lanthanum copper silicide LaCuSi [P6₃/mmc] by PET-OMat-S (machine-learned potential) (remark: without LO-TO splitting) → top zone-centre optical mode 278 1/cm
B3PAsSb [P3m1], +1.6% uniaxial strain along [0001] by r²SCAN → mean transverse strain ε_trans -0.162 %